Computed values

formula	space group	system	theory	remark	result	experiment
monoclinic BiGa2O5	P21/c, No. 14	-	r2SCAN+rVV10	-	volume per atom 11.0 A^3/atom	-
tetragonal palladium(II) disulfate	I4/m, No. 87	(101) surface plane	r2SCAN+rVV10	-	E_surf 0.37 J/m2	-
tetragonal Ca5SeTe4	I4/m, No. 87	-	SCAN	-	theoretical density 4.22 g/cm³	-
trigonal Hf2NPS	P3m1, No. 156	-	r2SCAN+rVV10	-	volume per atom 16.7 A^3/atom	-
rhombohedral N2O2TiY2	R3m, No. 160	(10-17) surface plane	r2SCAN meta-GGA	may be polar	E_surf 1.21 J/m2	-
MnS	Ibam	-	r2SCAN meta-GGA	-	magnetic moment per atom 0.00 μB/atom	-
cubic Pd2TiZn	Fm-3m, No. 225	(111) surface plane	DFT (PBEsol)	-	work function φ 4.75 eV	-
hexagonal nickel(II) oxide	P63/mmc, No. 194	-	r2SCAN meta-GGA	-	theoretical density 6.82 g/cm³; energy relative to the most stable decomposition products 68 meV per atom; cohesive energy 4.85 eV/atom	NiO (Fm-3m): density 6.8 g/cm³ (crystallised); NiO (cubic, Fm-3m): cohesive energy 4.7237 eV per atom (0 K)
monoclinic As4Cu3W	Cm, No. 8	-	r2SCAN+rVV10	-	magnetic moment per atom 0.00 μB/atom	-
orthorhombic CrO5Ru	Imm2, No. 44	-	r2SCAN+rVV10	-	theoretical density 5.01 g/cm³; energy relative to the most stable decomposition products 166 meV per atom; cohesive energy 4.87 eV/atom; density of states at the Fermi level 0.15 per eV per atom	-
tetragonal GaHgMn2	P4/mmm, No. 123	-	r2SCAN meta-GGA	-	r²SCAN-calculated μ_0M_s 0.00 T	-
monoclinic O4TiTl4	P21/c, No. 14	-	r2SCAN meta-GGA	-	volume per atom 23.8 A^3/atom	-
orthorhombic F6KMgMn	Cccm, No. 66	-	r2SCAN+U	-	theoretical density 3.12 g/cm³; energy relative to the most stable decomposition products 60 meV per atom	-
Sc2BC2F	Pnma	-	HSE06 hybrid DFT	-	calculated energy band gap 0.73 eV	-
orthorhombic thallium nickelate	Pnma, No. 62	(100) surface plane	r2SCAN meta-GGA	-	E_surf 1.17 J/m2	-
rhombohedral AlBiSi2	R3m, No. 160	-	r2SCAN+rVV10	-	volume per atom 26.0 A^3/atom	-